DFT results

NiPdAg2O4 [P2/m], biaxially strained by +1% in the (001) plane by PBE0 => calculated Eg (direct) 2.883 eV, total energy per atom referenced to zero strain 1.511 meV/atom, avg. in-plane stress (+ = tension) 1.972 GPa
Ca2Pd3Au [R-3m] by PET-OMat-S (machine-learned potential) => compression modulus 90 GPa
Zr6Nb [R-3] by r²SCAN => lowest optical phonon frequency at Γ (imaginary shown as negative) 33.80 cm⁻¹
Nb3CrC4 [Pm-3m] by SevenNet-0 (machine-learned potential) => ΔHf -0.28 eV atom⁻¹
AuGaTe2 [I-42d] by GGA-PBEsol => ΔHf -0.18 eV atom⁻¹
1T-PdSe2 [P-3m1], +0.75% shear strain between [0001] and [1-100] by HSE => DOS within ~0.2 eV of EF 0.293 states/eV per atom, average electron speed at the Fermi level 4.922 10⁵ m/s, total energy per atom referenced to zero strain 0.027 meV/atom, shearing stress 0.147 GPa
NbMoS3Se [P3m1], -1.5% uniaxial deformation along [11-20] by HSE06+D3(BJ) => DOS within ~0.2 eV of EF 0.350 states/eV per atom, total energy per atom referenced to zero strain 2.683 meV/atom, applied uniaxial stress (σ > 0 for tension) -3.330 GPa
ordered MgS0.25Se0.75 [R3m] by DFT-LDA => calculated band gap 2.44 eV
wurtzite GaN [P63mc], biaxially strained by +2% in the (10-10) plane by HSE => calculated Eg (direct) 2.829 eV; vs experiment: unstrained GaN (wurtzite, P63mc): band gap = 3.4 eV (at Γ)
ordered Cd0.25Hg0.75Te [P-4m2] by r²SCAN => density ρ 7.168 g/cm^3, mean nearest-neighbour distance 2.843 Å, length of lattice vector a 4.652 Å, unit cell dimension c 13.11 Å, mean distance d_avg of the 4 nearest atoms from the Cd site 2.840 Å
HfAlC2 [P4/mmm] by r2SCAN+rVV10 => DOS within ~0.2 eV of EF 0.579 states/eV per atom, average electron speed at the Fermi level 4.607 10⁵ m/s
YHf2Al6 [P6/mmm] by MS-B86bl => average volume per atom 18.6 Å³/atom
WVN [C2/m] by DFT-LDA => DOS within ~0.2 eV of EF 0.597 states/eV per atom
TaTiZnGa [I-4m2] by HSE => compression modulus 146 GPa
InFeBr6 [P-1] by GGA-PBEsol => vt (polycrystal) 1.861 km s⁻¹, Debye temperature (elastic) 205.5 K
CaPdCuGe2 [I-4m2] by LAK => average volume per atom 18.9 Å³/atom